InGaZnO4 in the amorphous phase, O vacancy (charge +1; the missing O was bonded to 1 In, 1 Ga and 1 Zn; nearest metals Ga at 1.8 Å, In at 2.1 Å, Zn at 2.7 Å, Zn at 3.0 Å and Ga at 3.4 Å); LAK on r²SCAN geometries (remark: not checked against measurements; a learned potential made the glass; this form is never the stable one in HSE06); rms width of the whole ESR spectrum from In, Ga and H hyperfine coupling: 250.9 mT; root-mean-square width of the entire electron spin resonance spectrum arising from indium, gallium and hydrogen hyperfine interactions (neglecting the nucleus that broadens it most): 33.4 mT; fractional spin participation ratio in a supercell of approximately 170 atoms: 0.049
amorphous In-Ga-Zn-O (In:Ga:Zn = 2:3:1), O vacancy holding one H (charge 0; as H on metal; the missing O was bonded to 2 In, 1 Ga and 1 Zn; nearest metals In at 1.9 Å, In at 2.0 Å, In at 2.6 Å, In at 2.8 Å and Ga at 3.4 Å); r2SCAN meta-GGA (remark: not checked against measurements; a learned potential made the glass; this form is never the stable one in HSE06); rms width of the whole ESR spectrum from In, Ga and H hyperfine coupling: 223.6 mT; root-mean-square width of the entire electron spin resonance spectrum arising from indium, gallium and hydrogen hyperfine interactions (neglecting the nucleus that broadens it most): 84.9 mT; fractional spin participation ratio in a supercell of approximately 170 atoms: 0.055
amorphous ternary oxide containing gallium and zinc in a mole ratio of 2 to 1, O vacancy holding one H (charge 0; as H on metal; the missing O was bonded to 2 Ga and 2 Zn; nearest metals Zn at 1.7 Å, Ga at 2.1 Å, Zn at 2.4 Å, Ga at 2.5 Å and Ga at 3.5 Å); HSE06 on r²SCAN geometries (remark: not checked against measurements; a learned potential made the glass; this form is never the stable one in HSE06); rms width of the whole ESR spectrum from In, Ga and H hyperfine coupling: 75.0 mT; root-mean-square width of the entire electron spin resonance spectrum arising from indium, gallium and hydrogen hyperfine interactions (neglecting the nucleus that broadens it most): 35.1 mT; fractional spin participation ratio in a supercell of approximately 170 atoms: 0.042
amorphous In-Ga-Zn-O (In:Ga:Zn = 1:3:2), O vacancy (charge +1; the missing O was bonded to 1 In and 2 Ga; nearest metals In at 2.1 Å, Ga at 2.1 Å, Ga at 2.8 Å, Ga at 3.2 Å and Ga at 3.3 Å); HSE06 on r²SCAN geometries (remark: not checked against measurements; a learned potential made the glass; it may ionize in a larger cell; this form is never the stable one in HSE06); rms width of the whole ESR spectrum from In, Ga and H hyperfine coupling: 548.1 mT; root-mean-square width of the entire electron spin resonance spectrum arising from indium, gallium and hydrogen hyperfine interactions (neglecting the nucleus that broadens it most): 29.4 mT; fractional spin participation ratio in a supercell of approximately 170 atoms: 0.035
amorphous In-Ga oxide (In:Ga = 1:1), O vacancy (charge +1; the missing O was bonded to 3 Ga; nearest metals Ga at 1.9 Å, Ga at 2.2 Å, Ga at 2.2 Å, Ga at 3.3 Å and In at 3.3 Å); LAK on r²SCAN geometries (remark: not checked against measurements; a learned potential made the glass; it may ionize in a larger cell; this form is never the stable one in HSE06); rms width of the whole ESR spectrum from In, Ga and H hyperfine coupling: 81.9 mT; root-mean-square width of the entire electron spin resonance spectrum arising from indium, gallium and hydrogen hyperfine interactions (neglecting the nucleus that broadens it most): 26.3 mT; fractional spin participation ratio in a supercell of approximately 180 atoms: 0.045
Ga2O3 in the amorphous phase, O vacancy (charge +1; the missing O was bonded to 3 Ga; nearest metals Ga at 1.8 Å, Ga at 1.9 Å, Ga at 2.6 Å, Ga at 3.1 Å and Ga at 3.5 Å); r2SCAN meta-GGA (remark: not checked against measurements; a learned potential made the glass; this form is never the stable one in HSE06); rms width of the whole ESR spectrum from In, Ga and H hyperfine coupling: 105.9 mT; root-mean-square width of the entire electron spin resonance spectrum arising from indium, gallium and hydrogen hyperfine interactions (neglecting the nucleus that broadens it most): 15.6 mT; fractional spin participation ratio in a supercell of approximately 180 atoms: 0.033
amorphous In-Ga-Zn-O (In:Ga:Zn = 2:1:2), O vacancy (charge +1; the missing O was bonded to 2 Ga and 1 Zn; nearest metals Ga at 1.6 Å, Ga at 1.9 Å, Zn at 2.1 Å, Zn at 3.0 Å and In at 3.2 Å); r2SCAN meta-GGA (remark: not checked against measurements; a learned potential made the glass; this form is never the stable one in HSE06); rms width of the whole ESR spectrum from In, Ga and H hyperfine coupling: 41.4 mT; root-mean-square width of the entire electron spin resonance spectrum arising from indium, gallium and hydrogen hyperfine interactions (neglecting the nucleus that broadens it most): 15.3 mT; fractional spin participation ratio in a supercell of approximately 160 atoms: 0.068
amorphous ternary oxide containing indium and gallium in a mole ratio of 1 to 5, O vacancy holding one H (charge 0; as H on metal; the missing O was bonded to 3 Ga; nearest metals Ga at 1.7 Å, Ga at 1.9 Å, Ga at 2.2 Å, In at 3.1 Å and Ga at 3.4 Å); LAK on r²SCAN geometries (remark: not checked against measurements; a learned potential made the glass; this form is never the stable one in HSE06); rms width of the whole ESR spectrum from In, Ga and H hyperfine coupling: 676.6 mT; root-mean-square width of the entire electron spin resonance spectrum arising from indium, gallium and hydrogen hyperfine interactions (neglecting the nucleus that broadens it most): 9.8 mT; fractional spin participation ratio in a supercell of approximately 180 atoms: 0.028
amorphous In-Ga-Zn-O (In:Ga:Zn = 2:1:1), O vacancy (charge +1; the missing O was bonded to 2 In and 1 Ga; nearest metals Ga at 1.8 Å, In at 2.1 Å, In at 2.4 Å, In at 2.8 Å and Ga at 3.4 Å); LAK on r²SCAN geometries (remark: not checked against measurements; a learned potential made the glass; this form is never the stable one in HSE06); rms width of the whole ESR spectrum from In, Ga and H hyperfine coupling: 198.5 mT; root-mean-square width of the entire electron spin resonance spectrum arising from indium, gallium and hydrogen hyperfine interactions (neglecting the nucleus that broadens it most): 17.1 mT; fractional spin participation ratio in a supercell of approximately 170 atoms: 0.056
amorphous In-Ga-Zn-O (In:Ga:Zn = 5:1:6), interstitial H (charge 0; as H on metal; nearest metals Zn at 1.7 Å, In at 2.3 Å, In at 2.5 Å, In at 3.1 Å and Zn at 3.2 Å); HSE06 on r²SCAN geometries (remark: not checked against measurements; a learned potential made the glass; the structure isn't a minimum in HSE06; this form is never the stable one in HSE06); rms width of the whole ESR spectrum from In, Ga and H hyperfine coupling: 27.1 mT; root-mean-square width of the entire electron spin resonance spectrum arising from indium, gallium and hydrogen hyperfine interactions (neglecting the nucleus that broadens it most): 18.6 mT; fractional spin participation ratio in a supercell of approximately 160 atoms: 0.043
amorphous In-Ga-Zn-O (In:Ga:Zn = 1:3:6), O vacancy (charge +1; the missing O was bonded to 1 Ga and 3 Zn; nearest metals Zn at 1.7 Å, Zn at 1.7 Å, Zn at 2.5 Å, Ga at 2.8 Å and Zn at 3.1 Å); HSE06 on r²SCAN geometries (remark: not checked against measurements; a learned potential made the glass; this form is never the stable one in HSE06); rms width of the whole ESR spectrum from In, Ga and H hyperfine coupling: 4.5 mT; root-mean-square width of the entire electron spin resonance spectrum arising from indium, gallium and hydrogen hyperfine interactions (neglecting the nucleus that broadens it most): 3.5 mT; fractional spin participation ratio in a supercell of approximately 150 atoms: 0.045
amorphous In-Ga-Zn-O (In:Ga:Zn = 4:2:3), O vacancy holding one H (charge 0; as H on metal; the missing O was bonded to 1 In, 1 Ga and 2 Zn; nearest metals In at 1.7 Å, In at 2.2 Å, In at 2.3 Å, Zn at 2.9 Å and Ga at 3.4 Å); HSE06 on r²SCAN geometries (remark: not checked against measurements; a learned potential made the glass; this form is never the stable one in HSE06); rms width of the whole ESR spectrum from In, Ga and H hyperfine coupling: 252.8 mT; root-mean-square width of the entire electron spin resonance spectrum arising from indium, gallium and hydrogen hyperfine interactions (neglecting the nucleus that broadens it most): 62.2 mT; fractional spin participation ratio in a supercell of approximately 170 atoms: 0.053
amorphous In-Ga-Zn oxide (In:Ga:Zn = 4:1:1), O vacancy (charge +1; the missing O was bonded to 2 In and 1 Ga; nearest metals In at 1.5 Å, Ga at 2.6 Å, In at 2.7 Å, Zn at 3.2 Å and In at 4.7 Å); LAK on r²SCAN geometries (remark: not checked against measurements; a learned potential made the glass; this form is never the stable one in HSE06); rms width of the whole ESR spectrum from In, Ga and H hyperfine coupling: 662.3 mT; root-mean-square width of the entire electron spin resonance spectrum arising from indium, gallium and hydrogen hyperfine interactions (neglecting the nucleus that broadens it most): 7.6 mT; fractional spin participation ratio in a supercell of approximately 170 atoms: 0.023
amorphous In-Ga oxide (In:Ga = 3:1), O vacancy (charge +1; the missing O was bonded to 2 In and 1 Ga; nearest metals Ga at 1.8 Å, In at 2.1 Å, In at 2.7 Å, In at 2.9 Å and In at 3.7 Å); HSE06 on r²SCAN geometries (remark: not checked against measurements; a learned potential made the glass; this form is never the stable one in HSE06); rms width of the whole ESR spectrum from In, Ga and H hyperfine coupling: 81.5 mT; root-mean-square width of the entire electron spin resonance spectrum arising from indium, gallium and hydrogen hyperfine interactions (neglecting the nucleus that broadens it most): 38.5 mT; fractional spin participation ratio in a supercell of approximately 180 atoms: 0.035
amorphous ternary oxide containing indium and gallium in a mole ratio of 2 to 1, O vacancy (charge +1; the missing O was bonded to 2 In and 2 Ga; nearest metals In at 1.8 Å, Ga at 2.0 Å, In at 2.3 Å, Ga at 2.8 Å and Ga at 3.4 Å); LAK on r²SCAN geometries (remark: not checked against measurements; a learned potential made the glass; it may ionize in a larger cell; this form is never the stable one in HSE06); rms width of the whole ESR spectrum from In, Ga and H hyperfine coupling: 305.0 mT; root-mean-square width of the entire electron spin resonance spectrum arising from indium, gallium and hydrogen hyperfine interactions (neglecting the nucleus that broadens it most): 42.2 mT; fractional spin participation ratio in a supercell of approximately 180 atoms: 0.054
amorphous ternary oxide containing gallium and zinc in a mole ratio of 1 to 1, O vacancy holding one H (charge 0; with one electron trapped on metals); r2SCAN meta-GGA (remark: not checked against measurements; a learned potential made the glass; such forms are almost never the stable ones; some sites may ionize in a larger cell); σ of the entire EPR pattern (In, Ga and H hfs), avg. of 19 sites: 71.2 mT; rms width of the whole ESR spectrum from In, Ga and H hyperfine splittings (smallest of 19 sites): 2.5 mT; maximum standard deviation of the full EPR spectrum due to In, Ga and H hyperfine coupling among 19 sites: 145.2 mT; 1σ spread of ΔB_rms for the full ESR pattern from In, Ga and H hyperfine splittings (19 sites): 41.1 mT